Simulation summary

compound & symmetry & system & theory & O K-edge E$_0$ (first inflection, FCH) [eV] & energy of the first absorption maximum at the oxygen K edge in the full-core-hole (FCH) approximation [eV] & cross-section σ at the first oxygen K-edge NEXAFS peak with a full 1s hole [Mb] & photon energy of the most intense O 1s NEXAFS resonance with a full core hole [eV] \\
\hline
Cl2 Cu1 O2 Sr2 & I4/mmm & element: O, hole: whole & r2SCAN, with a whole hole & 528.8 & 529.3 & 0.350 & 533.9 \\